At the r2SCAN meta-GGA level, the strontium zinc gallium silicide Sr₂Zn₄Ga₃Si in P-4m2 shows an ε_2^inter(3 eV) of 16 and an ε_2^inter(5 eV) of 5.5.
According to r2SCAN meta-GGA, Mg8RhPd2 in Immm has an ε_2^inter(3 eV) of 8.9 and an ε_2^inter(5 eV) of 3.4.
According to r2SCAN meta-GGA, intermetallic Ti₃Rh₄Cu in P4/mmm has an ε_2^inter(3 eV) of 29 and an ε_2^inter(5 eV) of 12.
At the r2SCAN meta-GGA level, HfNiCuIn in F-43m shows an ε_2^inter(3 eV) of 12 and an ε_2^inter(5 eV) of 13.
At the r2SCAN meta-GGA level, the thorium ruthenium silicide ThRuSi₃ in I4mm shows an ε_2^inter(0.5 eV) of 21, an ε_2^inter(0.75 eV) of 25, an ε_2^inter(1 eV) of 24, an ε_2^inter(1.25 eV) of 22, an ε_2^inter(1.5 eV) of 31 and an ε_2^inter(2 eV) of 23.
According to r2SCAN meta-GGA, NiIrSb in P4/nmm has an ε_2^inter(3 eV) of 14 and an ε_2^inter(5 eV) of 8.6.
According to r2SCAN meta-GGA, Tb5Si3C in P63/mcm has an ε_2^inter(0.5 eV) of 28, an ε_2^inter(0.75 eV) of 18, an ε_2^inter(1 eV) of 31, an ε_2^inter(1.25 eV) of 21, an ε_2^inter(1.5 eV) of 14 and an ε_2^inter(2 eV) of 14.
According to r2SCAN meta-GGA, Hf₄GeSe₅ in C2/m has an ε_2^inter(0.5 eV) of 6.7, an ε_2^inter(0.75 eV) of 3.0, an ε_2^inter(1 eV) of 5.5, an ε_2^inter(1.25 eV) of 3.9, an ε_2^inter(1.5 eV) of 8.4 and an ε_2^inter(2 eV) of 10.
According to r2SCAN meta-GGA, intermetallic Sc₃Pd₂Cu in P-3m1 has an ε_2^inter(3 eV) of 5.6 and an ε_2^inter(5 eV) of 11.
At the r2SCAN meta-GGA level, intermetallic ScCu₂Zn₄ in I4/mmm shows an ε_2^inter(0.5 eV) of 43, an ε_2^inter(0.75 eV) of 38, an ε_2^inter(1 eV) of 39, an ε_2^inter(1.25 eV) of 27, an ε_2^inter(1.5 eV) of 21 and an ε_2^inter(2 eV) of 19.
According to r2SCAN meta-GGA, the nickel arsenide Ni₂As₃ in R-3c has an ε_2^inter(3 eV) of 21 and an ε_2^inter(5 eV) of 6.9.
At the r2SCAN meta-GGA level, intermetallic MgHfZnGa in Pmmm shows an ε_2^inter(3 eV) of 18 and an ε_2^inter(5 eV) of 9.9.